Calculated properties

We ran r2SCAN on HSE06 geometries on a vacancy of B in BN (space group F-43m) (charge -2, spin 1/2, about C3v symmetry, nucleus: B with 4 N at 1.56 to 1.57 Å, 2.86 Å from the atom with the most spin, mean of 3 alike) (remark: in a test radical the isotropic part was over 25% off the all-electron value) and found that its a_iso(¹¹B) is -2.66 MHz and its A_dip(¹¹B) (A∥ = A_iso + 2A_dip) is 0.75 MHz. When B on Si's site next to C on Si's site in alpha-quartz SiO2 (space group P3221) (charge 0, spin 1/2, about C1 symmetry, nucleus: B with 3 O at 1.36 to 1.37 Å, part of the defect, 3.97 Å from the atom with the most spin) is calculated with PBEsol on HSE06 geometries, the a_iso(¹¹B) is -0.01 MHz, the A_dip(¹¹B) (A∥ = A_iso + 2A_dip) is 0.34 MHz, the C_Q(¹¹B) is 3.04 MHz and the net spin within the atom's Voronoi cell is 0.000 electrons. When B on C's site next to N on C's site in 4H-SiC (space group P63mc) (4H polytype, charge +1, spin 1/2, on the hexagonal site of C and the quasi-cubic site of C, about C1 symmetry, nucleus: B with 4 Si at 1.92 to 2.00 Å, part of the defect and with the most spin) is calculated with HSE06 hybrid DFT (remark: in a test radical the isotropic part was over 25% off the all-electron value), the a_iso(¹¹B) is 8.26 MHz and the A_dip(¹¹B) (A∥ = A_iso + 2A_dip) is 23.1 MHz. We ran HSE06 hybrid DFT on a defect pair of C on the Si site and B on the Si site (CSi–BSi) in beta-trisilicon tetranitride (charge 0, spin 1/2, about C1 symmetry, nucleus: B with 4 N at 1.56 to 1.80 Å, part of the defect, 4.08 Å from the atom with the most spin) (remark: in a test radical the isotropic part was over 25% off the all-electron value) and found that its a_iso(¹¹B) is -0.03 MHz and its A_dip(¹¹B) (A∥ = A_iso + 2A_dip) is 0.30 MHz. When a B-vacancy complex (VC–BC) in carbon (space group Fd-3m) (charge -1, spin 1, about C3v symmetry, nucleus: B with 3 C at 1.57 Å, part of the defect, 2.58 Å from the atom with the most spin) is calculated with DD-PBE0 on HSE06 geometries, the a_iso(¹¹B) is -11.0 MHz, the A_dip(¹¹B) (A∥ = A_iso + 2A_dip) is -1.76 MHz, the C_Q(¹¹B) is 4.21 MHz and the net spin within the atom's Voronoi cell is -0.066 electrons. We ran PBEsol on HSE06 geometries on a B-vacancy complex (VGe–BGe) in diamond-cubic germanium (at the measured lattice, charge 0, spin 1/2, about Cs symmetry, nucleus: B with 3 Ge at 2.08 Å, part of the defect, 4.39 Å from the atom with the most spin) (remark: sensitive to the k-mesh) and found that its a_iso(¹¹B) is 4.53 MHz, its A_dip(¹¹B) (A∥ = A_iso + 2A_dip) is 1.10 MHz, its C_Q(¹¹B) is 2.74 MHz and its net spin within the atom's Voronoi cell is 0.021 electrons. We ran DD-PBE0 on HSE06 geometries on B on Si's site next to In on Si's site in diamond cubic Si (space group Fd-3m) (charge -1, spin 1/2, about C3v symmetry, nucleus: B with 3 Si at 2.04 Å and 1 In at 2.46 Å, part of the defect and with the most spin) and found that its a_iso(¹¹B) is 19.7 MHz, its A_dip(¹¹B) (A∥ = A_iso + 2A_dip) is 14.7 MHz, its C_Q(¹¹B) is 1.37 MHz and its net spin within the atom's Voronoi cell is 0.255 electrons. We ran PBEsol on HSE06 geometries on B on Ge's site next to a vacancy of Si in zinc-blende SiGe (space group F-43m) (an ordered alloy, charge -1, spin 1, about C3v symmetry, nucleus: B with 3 Si at 2.04 Å, part of the defect, 4.22 Å from the atom with the most spin) (remark: the ground state is unsure) and found that its a_iso(¹¹B) is 0.07 MHz, its A_dip(¹¹B) (A∥ = A_iso + 2A_dip) is -0.24 MHz, its C_Q(¹¹B) is 3.19 MHz and its net spin within the atom's Voronoi cell is 0.009 electrons. When the B interstitial (B_i) in monoclinic hafnium(IV) oxide (space group P2_1/c) (charge 0, spin 1/2, about C1 symmetry, nucleus: B with 2 O at 1.48 to 1.50 Å and 3 Hf at 2.36 to 2.74 Å, part of the defect and with the most spin) is calculated with r2SCAN on HSE06 geometries (remark: this charge is never the stable one; in a test radical the isotropic part was over 25% off the all-electron value), the a_iso(¹¹B) is 135 MHz and the A_dip(¹¹B) (A∥ = A_iso + 2A_dip) is 27.8 MHz.